{"compound": "vacancy-ordered double perovskite ZrRb2I6", "space_group": "#225", "method": "r2SCAN+rVV10", "enthalpy of formation [eV/atom]": -1.4}
{"compound": "RbCrCl3", "space_group": "P3121", "method": "PBE+U", "enthalpy of formation [eV/atom]": -1.7}
{"compound": "trihafnium tetranitride (Hf3N4)", "space_group": "#166", "method": "PBE", "enthalpy of formation [eV/atom]": -1.5}
{"compound": "Fe2S", "space_group": "#63", "method": "r2SCAN+rVV10", "enthalpy of formation [eV/atom]": -0.2}
{"compound": "CoHg4I10", "space_group": "#82", "method": "r2SCAN+U", "enthalpy of formation [eV/atom]": -0.3}
{"compound": "Zn14Ni3Ca2", "space_group": "#166", "method": "r²SCAN", "enthalpy of formation [eV/atom]": -0.3}
{"compound": "TaBaLiSe4", "space_group": "#23", "method": "r2SCANh", "enthalpy of formation [eV/atom]": -1.5}
{"compound": "LaSrRbI6", "space_group": "#149", "method": "r2SCAN+rVV10", "enthalpy of formation [eV/atom]": -1.7}
{"compound": "TiCaNa2O4", "space_group": "#31", "method": "r2SCAN+U", "enthalpy of formation [eV/atom]": -2.8}
{"compound": "V2MgH7", "space_group": "#139", "system": "non-spin-polarized", "method": "r²SCAN", "enthalpy of formation [eV/atom]": -0.1}
{"compound": "Zn2(OH)4·3H2O", "space_group": "#5", "method": "r2SCAN+rVV10", "enthalpy of formation [eV/atom]": -1.2}
{"compound": "Al2PbTe4", "space_group": "#125", "method": "r2SCAN+rVV10", "enthalpy of formation [eV/atom]": -0.5}
{"compound": "Cu2BaS2", "space_group": "#139", "method": "r2SCAN+rVV10", "enthalpy of formation [eV/atom]": -1.1}
{"compound": "Pa3ThSb5", "space_group": "#193", "method": "r2SCAN+rVV10", "enthalpy of formation [eV/atom]": -0.7}
{"compound": "FePSe3", "space_group": "#148", "method": "r2SCAN+rVV10", "enthalpy of formation [eV/atom]": -0.3}
{"compound": "Sr2BC3N3", "space_group": "#160", "method": "r²SCAN", "enthalpy of formation [eV/atom]": -0.4}
{"compound": "Mo4B2C3", "space_group": "#194", "method": "r²SCAN", "enthalpy of formation [eV/atom]": -0.2}
{"compound": "Co2K2Te2Cl", "space_group": "#65", "method": "r2SCAN+rVV10", "enthalpy of formation [eV/atom]": -0.9}
{"compound": "Co3Sc2Si5", "space_group": "#72", "method": "r²SCAN", "enthalpy of formation [eV/atom]": -0.7}
{"compound": "SnRhLa", "space_group": "#62", "method": "r²SCAN", "enthalpy of formation [eV/atom]": -0.9}
{"compound": "KGeOsO5", "space_group": "#15", "method": "r²SCAN", "enthalpy of formation [eV/atom]": -1.6}
{"compound": "Sn2YTlS4", "space_group": "#166", "method": "r²SCAN", "enthalpy of formation [eV/atom]": -1.0}
{"compound": "In5Pd6", "space_group": "#156", "method": "r²SCAN", "enthalpy of formation [eV/atom]": -0.5}
{"compound": "Na2BaCu2As2", "space_group": "Pm", "method": "r²SCAN", "enthalpy of formation [eV/atom]": -0.6}